Calculated properties

Q: What does r2SCAN+rVV10 give for one CO2 molecule in amorphous SiO2 of low density (at one cell's bottleneck, in a ring of 9 Si and 9 O atoms, centred 2.34 Å from the nearest atom of the undisturbed glass, closest contact C to O 2.56 Å) (remark: not checked against measurements; the glass is a bond-switching model)?
A: The permeation barrier (highest point on the lowest-barrier path through the glass, relative to the free gas) is 0.35 eV, the diffusion energy barrier ΔE_diff (top of the easiest pathway through the glass, with the lowest-energy site as zero) is 0.78 eV and the zero-point energy (ZPE) correction to the energy barrier for permeation is 0.04 eV.

Q: What does r2SCAN+rVV10 give for one Kr atom in organosilicate glass (SiCOH) with two methyl groups to three Si (modelled as Si27C18O45H54) (at one cell's bottleneck, centred 1.78 Å from the nearest atom of the undisturbed glass, closest contact Kr to H 2.72 Å) (remark: not checked against measurements; the glass is a bond-switching model; one of the path's saddles is unconfirmed, so the barrier may be too low)?
A: The permeation barrier (highest point on the lowest-barrier path through the glass, relative to the free gas) is 0.25 eV, the diffusion energy barrier ΔE_diff (top of the easiest pathway through the glass, with the lowest-energy site as zero) is 0.50 eV and the zero-point energy (ZPE) correction to the energy barrier for permeation is 0.01 eV.